With DFT (LDA), we obtain for Ni2Pt4GeSi5 (space group Pm) (remark: doubtful: it includes the strain energy of another functional's geometry) an energy of mixing from Ni6GeSi5 and Pt6GeSi5 in the Pm structure of 33.36 meV/atom. Calculations on SnC3Si8 (space group Cm) with PET-OMat-S (machine-learned potential) yield a shear modulus (Hill average) of 38.20 GPa, a Young's modulus (Hill average) of 96.14 GPa, a highest zone-centre vibration of the computed cell of 994.0 cm⁻¹, a Poisson's ratio (Hill average) of 0.258, a longitudinal speed of sound in a polycrystal of 6.242 km/s and a transverse speed of sound in a polycrystal of 3.563 km/s. With r2SCAN+rVV10, we obtain for a (110)-oriented slab of GaAs (approximately 10 Å thick) an ionization energy of 5.2 eV. Calculations on the (110) surface of ScHfCu2 (space group P4/mmm) (11.3 Å film) with DFT-PBEsol yield a work function of 3.8 eV.